Formula	Space group	System	Method	Result
Al1 Pd2	No. 62	(001) surface	DFT-r2SCAN	work function 4.6 eV
Mn1 Ru3	No. 194	(101̄0) surface	DFT-r2SCAN	surface energy 2.7 J/m2